SrSn2As2 (11-20) surface (R-3m), 6.3 Å thick film / DFT-PBEsol / ionization potential (IP): 3.85 eV
LiLuS2 (001) surface (I4_1/amd), 8.1 Å thick film / HISS+SOC / ionization potential (IP): 5.90 eV